Computed values

Task: estimate the DFT-PBEsol result for InAlN2 (Pca21).
Answer: volume 13 A^3/atom

Task: estimate the hybrid DFT (HSE06) result for Na2PtS2 (Immm) (+1.6% uniaxial strain along [010]).
Answer: calculated band-gap energy 1.8 eV